{"formula": "monoclinic HfO2", "case": "Ti–vacancy complex (Ti_{Hf}–V_{O}), 4-fold Hf-coordinated O site, mean distance 2.20 Å, total magnetic moment 1 μB for q = -1 and 2 μB for q = -2", "xc": "HISS", "remark": "such barriers missed their lab check, and real ones can be far lower", "Eb,n (classical, CC diagram, q = -1 before capture) [eV]": 0.00, "non-radiative electron-capture barrier by Marcus theory, starting from charge state -1 [eV]": 0.00}
{"formula": "α-cristobalite SiO2(101) with a single-silanol density of 4.9 nm⁻²", "case": "loss peak (mostly the bend of OH bonded to Hf and Si) in the infrared difference spectrum (after less before, reacting groups only, field normal to the surface, 20 cm-1 line width) of the step O-HfI3* + NH3 → O-HfI2(NH2)* + HI (earlier: HfI4 binds at O-H and loses I as HI), lateral cell size 1.6 nm²", "xc": "r2SCAN+rVV10", "remark": "not checked against measurements; the product may have lower forms", "loss of infrared intensity per cell, expressed as that of a single line of equal height [km/mol]": 100}